According to PET-OMAD-S (machine-learned potential), monoclinic TiMo<sub>2</sub>NbC<sub>4</sub> (#12) (remark: without LO-TO splitting) has a highest optical phonon frequency at Γ of 722 cm^-1.

According to MEAM (force field), tetragonal Pd<sub>4</sub>Ni (#139) (remark: without LO-TO splitting) has a highest optical phonon frequency at Γ of 227 cm^-1.

According to PET-MAD-S 1.6 (machine-learned potential), Rh2AgZn3 (Cmmm) (remark: without LO-TO splitting) has a highest optical phonon frequency at Γ of 227 cm^-1.

At the MACE-MPA-0+D3(BJ) (machine-learned potential) level, rhombohedral MgHg<sub>3</sub>ZnTe<sub>5</sub> (#160) (remark: without LO-TO splitting) shows a highest optical phonon frequency at Γ of 254 cm^-1.

At the SevenNet-0+D3(BJ) (machine-learned potential) level, monoclinic YCuSTe (#14) (remark: without LO-TO splitting) shows a highest optical phonon frequency at Γ of 285 cm^-1.

According to DFT (PBEsol), orthorhombic Pb<sub>2</sub>HgF<sub>6</sub> (#71) (remark: without LO-TO splitting) has a highest optical phonon frequency at Γ of 334 cm^-1.

According to PET-OMat-S (machine-learned potential), MnCr2TaO8 (Cmmm) (remark: not the ground state; without LO-TO splitting) has a highest optical phonon frequency at Γ of 792 cm^-1.

At the DFT (PBEsol) level, BaPdSbO6 (P312) (remark: without LO-TO splitting) shows a highest optical phonon frequency at Γ of 620 cm^-1.

At the MACE-MPA-0 (machine-learned potential) level, Ca2Mg3La (P4/mmm) (remark: without LO-TO splitting) shows a highest optical phonon frequency at Γ of 198 cm^-1.

At the SevenNet-0 (machine-learned potential) level, AuCoS2 (R-3m) (remark: without LO-TO splitting) shows a highest optical phonon frequency at Γ of 377 cm^-1.

At the DFT (PBEsol) level, monoclinic Zn<sub>3</sub>Se<sub>2</sub>Te (#9) (remark: without LO-TO splitting) shows a highest optical phonon frequency at Γ of 220 cm^-1.

According to PET-MAD-S 1.6 (machine-learned potential), orthorhombic SrAg<sub>2</sub>GeS<sub>4</sub> (#23) (remark: without LO-TO splitting) has a highest optical phonon frequency at Γ of 372 cm^-1.

At the PET-OMat-S (machine-learned potential) level, orthorhombic V<sub>3</sub>W<sub>3</sub>Mo<sub>2</sub> (#71) (remark: without LO-TO splitting) shows a highest optical phonon frequency at Γ of 289 cm^-1.

According to DFT (PBEsol), trigonal Pt<sub>7</sub>Ni<sub>2</sub> (#162) (remark: without LO-TO splitting) has a highest optical phonon frequency at Γ of 215 cm^-1.

According to optB88-vdW, SrGeF6 (R-3m) (remark: without LO-TO splitting) has a highest optical phonon frequency at Γ of 585 cm^-1.

According to PET-OMAD-S (machine-learned potential), tetragonal RbIn<sub>4</sub>I<sub>5</sub> (#87) (remark: without LO-TO splitting) has a highest optical phonon frequency at Γ of 114 cm^-1.

At the PET-OMat-S (machine-learned potential) level, YSc8 (I4/mmm) (remark: without LO-TO splitting) shows a highest optical phonon frequency at Γ of 181 cm^-1.

According to DFT (PBEsol), trigonal Al<sub>4</sub>AsSb<sub>3</sub> (#156) (remark: without LO-TO splitting) has a highest optical phonon frequency at Γ of 351 cm^-1.

At the PET-OMat-S (machine-learned potential) level, SrRhZn (Pnma) (remark: without LO-TO splitting) shows a highest optical phonon frequency at Γ of 168 cm^-1.

According to DFT (PBEsol), monoclinic PtPdZn<sub>4</sub> (#12) (remark: without LO-TO splitting) has a highest optical phonon frequency at Γ of 212 cm^-1.

According to PET-OMat-S (machine-learned potential), hexagonal Co<sub>5</sub>Ni (#189) (remark: without LO-TO splitting) has a highest optical phonon frequency at Γ of 274 cm^-1.

According to DFT (PBEsol), orthorhombic AgCu<sub>2</sub>Al (#59) (remark: without LO-TO splitting) has a highest optical phonon frequency at Γ of 288 cm^-1.

According to PET-OMat-S (machine-learned potential), Sc4Pt3Ga (R-3m) (remark: without LO-TO splitting) has a highest optical phonon frequency at Γ of 236 cm^-1.

At the DFT (PBEsol) level, hexagonal W<sub>2</sub>MoN<sub>3</sub> (#187) (remark: without LO-TO splitting) shows a highest optical phonon frequency at Γ of 507 cm^-1.

At the MACE-MPA-0 (machine-learned potential) level, rhombohedral MgYRh<sub>4</sub>Sb<sub>2</sub> (#166) (remark: without LO-TO splitting) shows a highest optical phonon frequency at Γ of 357 cm^-1.

According to SevenNet-l3i5 (machine-learned potential), trigonal GdLa<sub>2</sub>O<sub>3</sub> (#164) (remark: without LO-TO splitting) has a highest optical phonon frequency at Γ of 429 cm^-1.

According to SevenNet-l3i5 (machine-learned potential), TaNbGe (Pnma) (remark: without LO-TO splitting) has a highest optical phonon frequency at Γ of 272 cm^-1.

At the PET-OMat-S (machine-learned potential) level, trigonal TlCoBiCl<sub>6</sub> (#149) (remark: without LO-TO splitting) shows a highest optical phonon frequency at Γ of 247 cm^-1.

According to PET-OMat-S (machine-learned potential), cubic MgZrCo<sub>2</sub> (#225) (remark: without LO-TO splitting) has a highest optical phonon frequency at Γ of 311 cm^-1.

According to DFT (PBEsol), Rh4NiZn (C2/m) (remark: without LO-TO splitting) has a highest optical phonon frequency at Γ of 251 cm^-1.

According to MACE-MPA-0 (machine-learned potential), trigonal HfZrAsP (#164) (remark: without LO-TO splitting) has a highest optical phonon frequency at Γ of 337 cm^-1.

According to MACE-MPA-0 (machine-learned potential), tetragonal CaRu<sub>4</sub>Ge<sub>6</sub> (#121) (remark: without LO-TO splitting) has a highest optical phonon frequency at Γ of 278 cm^-1.